Computed values

Q: What does HSE06-D3(BJ)//r²SCAN+rVV10 give for the reaction O-H* + MoOF4 → O-MoOF3* + HF at a full inhibitor layer of bis(dimethylamino)dimethylsilane (bound by SiMe2(NMe2)2 + H* → SiC4H12N* + C2H7N; 1.8 per nm²) on amorphous Al2O3 with 7.2 OH per 100 Å² of surface (1.11 nm² supercell) (remark: not checked against measurements; one patch of a glass that a learned potential made; the slab has a lower form)?
A: The adsorbed-product state energy with respect to the isolated reactants is -1.37 eV and the reaction energy including product desorption, relative to the separated reactants is -1.28 eV.

Q: What does ωB97M-V//ωB97X-D3(BJ) give for the reaction WO(NH2)(g) → WO(g) + NH2(g) (remark: not checked against measurements; a ground state's spin is unsure)?
A: The 0 K bond dissociation energy is 3.84 eV.

Q: What does r²SCAN-D4//PBE0-D3(BJ) give for the gas-phase reaction AlH2(NH2) → AlH2 + NH2 (remark: not checked against measurements)?
A: The enthalpy of bond dissociation at 298 K is 435.1 kJ/mol.

Task: estimate the optB88-vdW//rev-vdW-DF2 result for MoO(acac) on Mo(110) (acac: acetylacetonate) (remark: the same calculation in rev-vdW-DF2 missed its lab check).
Answer: E_form using solid Mo and CH4, H2O and H2 gases as references 1.17 eV

Task: estimate the r²SCAN+rVV10 with its own Born charges and ε∞ result for (Gd + F)-doped rutile TiO2 (8-f.u. cell, 1 Ti replaced with Gd, 1 O replaced with F) (stress-free P1 phase, most stable arrangement tested, ideal rutile frame with a ≤ b, single-domain state at fixed strain and 0 K) (remark: this method missed its lab check; the cell is polar, so this may be a frozen ferroelectric's response; undoped rutile TiO2 comes out much too soft).
Answer: static relative permittivity along the a axis 53.4, static dielectric constant along b 64.9 and static dielectric constant along c 62.5

Task: estimate the LAK on r²SCAN geometries result for a Ga atom (neighbours O at 1.82, 1.83, 1.87 and 1.97 Å; nearest metal Ga at 2.98 Å; 4.3 Å from the defect) at an O vacancy (charge +1; the missing O was bonded to 1 In and 3 Zn; nearest metals In at 1.9 Å, Zn at 2.3 Å, Zn at 2.3 Å, Zn at 2.5 Å and Ga at 3.8 Å) in low-density amorphous InGaZnO4 (5.24 g/cm³) (remark: a learned potential made the glass; this form is never the stable one in HSE06).
Answer: site-projected s spin magnetisation (PAW sphere) 0.002 electrons, on-site p spin magnetisation within the PAW radius 0.001 electrons and on-site d spin population (PAW sphere) 0.001 electrons

Q: What does DFT (r2SCAN) give for a Cl-for-Al substitution in tetragonal vanadium trialuminide [I4/mmm] (Al 2b site, D0_22 structure) (remark: not checked against measurements; it's magnetic in only some functionals)?
A: The formation energy above that of the most favorable Cl site, at the Al-rich extreme where the formation energy of a native defect falls to zero is 2.35 eV, the formation energy above that of the most favorable Cl site, at the V-rich extreme where the formation energy of a native defect falls to zero is 0.00 eV and the formation energy above that of the most favorable Cl site, for chemical potentials at the middle of their allowed range is 0.75 eV.

Q: What does r²SCAN-D4/SMD//B3LYP-D4 give for the aqueous cleavage of the Ge-Si bond of GeHF2-SiH3 (a cluster model of SiGe) by water (3 further explicit waters, in pure water, associative path) (remark: this method missed its lab check; the change with temperature is unreliable; ωB97M-V's barriers for Ge and SiGe are far above those from measured etch rates)?
A: The log10 of the Eyring rate constant per bond (s⁻¹) in pure water at 80 °C is -10.6 and the log10 of the Eyring rate constant per bond (s⁻¹) in pure water at 160 °C is -7.6.